Simulation summary

Within r2SCAN+rVV10 with HSE06 band edges, fluorine on the selenium site (FSe) in ordered MgSe0.75S0.25 (#31) (4b lattice site, (x, y, z) = (0.25, 0.33, 0.12), growth limit where this defect forms most easily) is found to have a formation energy with Fermi level at valence band top (charge +1) of -0.94 eV, a formation energy with Fermi level at valence band top (charge 0) of 2.05 eV and a formation energy with Fermi level at valence band top (charge -1) of 5.42 eV.
Within r2SCAN with HSE06 band edges, nitrogen on the oxygen site (NO) in scheelite-type DyNbO4 (remark: further charges may be stable) is found to have a zero phonon line (electron capture at charge 0) of 3.58 eV, a relaxation energy (electron capture at charge 0) of 1.22 eV, a mean phonon energy (electron capture at charge 0) of 57 meV, a lower bound on the Huang Rhys factor (electron capture at charge 0) of 21.4, a classical barrier to nonradiative capture (electron capture at charge 0) of 1.13 eV and an emission peak if radiative (electron capture at charge 0) of 2.35 eV.